r2SCAN with HSE06 band edges gives the point defect V_Ti in tetragonal Sr2TiO3F2 (P4/nmm) a number of unpaired spins in charge state -4 of 0.00.